DFT results

DFT-LDA run on Mg25Sn2Te27 (Imm2), middle pair (remark: doubtful: it includes the strain energy of another functional's geometry) finished: pair interaction energy (negative = attractive) = -0.052 eV
DFT (r2SCAN) run on As2 In5 P3 (C2) finished: conduction-band effective mass = 0.05 m₀
vdW-DF-cx run on Rh1 W1, slab model of the (110) surface, about 8 Å thick ({100} on the underlying cubic axes) finished: electronic DOS in a window of about ±0.2 eV centered on the Fermi energy = 1.008 states/eV per atom
LDA+U run on Ca3 Mn1 N3 (Cmcm) finished: largest atomic spin magnetic moment = 2.072 μ_B
PET-OMat-S (machine-learned potential) run on Ag2 Au6 Zn3 (C2/m) finished: bulk modulus K = 111 GPa
r2SCAN+D4 run on Ca1 O3 (Aea2), (100) surface, 11.3 Å film (remark: doubtful: it includes the strain energy of another functional's geometry) finished: surface energy per unit area = 0.73 J/m²
hybrid DFT (HSE06) run on Na1 O6 Pb2 Ru1 (P2₁/c), (001) surface, 8.1 Å film (remark: doubtful: the cells may differ in a second way, such as a distortion that only some of them made, so their differences needn't come from the stated change) finished: net magnetization = 0.12 Bohr magnetons per atom
PBEsol+DMFT run on C3 Cr2 Ti2 (R-3m) finished: largest lasting magnetic moment of any d shell in the paramagnetic regime = 0.287 μ_B, largest equal-time local magnetic moment of any d shell = 1.912 μ_B, ratio of the quasiparticle effective mass to the band mass = 1.244
DFT (PBEsol) run on CsLiMgS2 (I-4m2), (100) surface, 4.2 Å film finished: surface energy per unit area = 0.45 J/m²
v2-sregTM run on Cd6HgSe7 (R3m), neutral Hg-on-Cd antisite (site 3 of 6), 42-atom cell finished: calculated largest eigenvalue gap in the neighborhood of the Fermi level = 0.405 eV, calculated E_gap (HOMO-LUMO) = 0.405 eV
DFT (PBEsol) run on Au2Cu2SnSb (I4mm) finished: electronic DOS in a window of about ±0.2 eV centered on the Fermi energy = 0.311 states/eV per atom, Hill shear modulus = 30.63 GPa, VRH-averaged elastic modulus E = 84.05 GPa, elastic constant C11 = 148.3 GPa, elastic constant C12 = 69.24 GPa, elastic constant C13 = 99.25 GPa
BEEF-vdW run on Co3 Ti4 W1 (P4/mmm), (110) surface, 6.4 Å film finished: electronic DOS in a window of about ±0.2 eV centered on the Fermi energy = 1.104 states/eV per atom
SevenNet-l3i5 (machine-learned potential) run on ZrNb4TaGe4 (P4/m) finished: Debye temperature from elastic constants = 351.3 K
vdW-DF-C09 run on Ag1 Pt4 Te8 (I-4m2), Cl replacing Te (Cl(Te)) (4-fold site), 1 in 16 (remark: doubtful: it includes the strain energy of another functional's geometry) finished: substitution energy = -0.20 eV
DFT (r2SCAN) run on Ga1 Nb1 Pd1 (I4mm), (110) surface, 8.2 Å film finished: electronic DOS in a window of about ±0.2 eV centered on the Fermi energy = 0.633 states/eV per atom
DFT (PBEsol) run on Ag2 Au1 S4 V1 (I-42m), (100) surface, 8.3 Å film finished: avg. NN distance rNN = 2.257 angstrom, height difference between the highest and lowest nuclei in the film = 8.533 angstrom, minimum interatomic distance = 2.105 angstrom
MS-PBEl run on Ca2 Ga1 Pd6 (C2/m), (001) surface, 5.9 Å film finished: WF = 4.69 eV
DFT (r2SCAN) run on Hf4 N4 Ti1 (I4/m), (001) surface, 4.5 Å film finished: surface energy per unit area = 1.71 J/m²
r2SCAN+rVV10 run on YNi4Ga6 (P-6m2), neutral Ga vacancy (12-fold site), 33-atom cell finished: electronic DOS in a window of about ±0.4 eV centered on the Fermi energy = 0.413 states/eV per atom
DFT (r2SCAN) run on Fe1 Mo1 V2 (Fm-3m), Mn replacing Fe (Mn(Fe)), 1 in 8 finished: electronic DOS in a window of about ±0.4 eV centered on the Fermi energy = 0.525 states/eV per atom
HLE17 run on ZrCuIn (F-43m) finished: calculated band gap = 0.00 eV
DFT (PBEsol) run on Cd1 S3 Zn2 (Cc), (010) surface, 11.7 Å film finished: surface energy per unit area = 0.49 J/m²
DFT (r2SCAN) run on Pb1 Pt5 Si1 (P4/mmm), neutral Pt on the Si site (Pt(Si)), 28-atom cell finished: electronic DOS in a window of about ±0.4 eV centered on the Fermi energy = 0.497 states/eV per atom
DFT (PBEsol) run on Hf2AuN (P63/mmc), In substituting for Au, 1 in 8 finished: electronic DOS in a window of about ±0.4 eV centered on the Fermi energy = 0.424 states/eV per atom